Computed values

Calculations on monoclinic CaLa$_{2}$Ni$_{4}$Ga$_{2}$ intermetallic (space group C2/m) with r²SCAN+SOC yield a D(E) averaged from about 0.4 eV below to about 0.4 eV above E$_{F}$ of 0.611 states/eV per atom.
Calculations on monoclinic TaSn$_{2}$S$_{4}$Se$_{2}$ (space group Cm) with r²SCAN+D3(BJ) yield a D(E) averaged from about 0.2 eV below to about 0.2 eV above E$_{F}$ of 0.212 states/eV per atom.
Calculations on hexagonal Cd$_{2}$Cu$_{3}$Ga intermetallic (space group P6$_{3}$/mmc) with DFT-PBEsol (remark: doubtful) yield a D(E) averaged from about 0.4 eV below to about 0.4 eV above E$_{F}$ of 0.190 states/eV per atom.
Calculations on tetragonal RbKSr$_{2}$Bi$_{2}$ intermetallic (space group P4mm) with PET-OMat-S (machine-learned potential) yield a V/N of 48.1 Å^3/atom.